First-principles data

At the GGA-PBE level, MnFePd3Ni3 (P4mm) shows a DOS near E_F (about ±0.2 eV) of 0.693 states/eV per atom, a spin polarisation in the vicinity of the Fermi level of -47.09 % and a maximum site-projected spin moment of 3.475 μ_B.